Calculated properties

transition-state theory on r²SCAN+rVV10 (no better than guessing on published processes) predicts that the initial uptake of bis(ethylbenzene)molybdenum after the inhibitor 3-hexyne (100 Pa; a full layer wherever it stays) on bare Mo(110) as against amorphous SiO₂ with 4.1 × 10¹⁴ OH/cm² (partial pressure of the precursor: 10 Pa) (remark: this method missed its lab check on sticking probabilities; first steps on ideal surfaces, not a film's selectivity; one patch of a glass that a learned potential made; the limits are for a further step that takes 1 s or no time; the slab has a lower form; this approach missed its lab check on selectivity; uptake on Mo(110) is rough; uptake on SiO2 is rough) has a lower bound on log10 of the ratio of uptake rates, Mo(110) to SiO₂, at 150 °C of -12.8, a lower bound on log10 of the ratio of uptake rates, Mo(110) to SiO₂, at 250 °C of -10.5, a lower bound on log10 of the ratio of uptake rates, Mo(110) to SiO₂, at 350 °C of -8.8, an upper limit of the common logarithm of the uptake rate on Mo(110) divided by that on SiO₂, 150 °C of -11.3, an upper limit of the common logarithm of the uptake rate on Mo(110) divided by that on SiO₂, 250 °C of -6.6 and an upper limit of the common logarithm of the uptake rate on Mo(110) divided by that on SiO₂, 350 °C of -3.4.